Simulation summary

Formula  Space group  Theory  Remark  Result
cubic LaCuO3  -  r2SCAN  has imaginary modes; may be too low, without LO-TO splitting  ω_max 658 cm⁻¹
MgMoO4  Cmcm  r2SCAN  -  ω_max 1010 cm⁻¹; highest Γ-point LO phonon wavenumber 1010 cm⁻¹; average phonon frequency 405 cm⁻¹; equivalent Debye temperature for the first phonon frequency moment 777 K; maximum phonon gap width Δω_max 266 cm⁻¹; ZPVE 75.3 meV/atom
La3CuGeS7  P6_3  r2SCAN  -  ω_max 429 cm⁻¹; highest Γ-point LO phonon wavenumber 429 cm⁻¹; average phonon frequency 195 cm⁻¹; equivalent Debye temperature for the first phonon frequency moment 374 K; maximum phonon gap width Δω_max 55 cm⁻¹; ZPVE 36.2 meV/atom
InAsO3  R3m  r2SCAN  -  ω_max 786 cm⁻¹; average phonon frequency 339 cm⁻¹; equivalent Debye temperature for the first phonon frequency moment 650 K; maximum phonon gap width Δω_max 64 cm⁻¹; ZPVE 63.0 meV/atom; isochoric specific heat capacity (298 K) 0.407 J g⁻¹ K⁻¹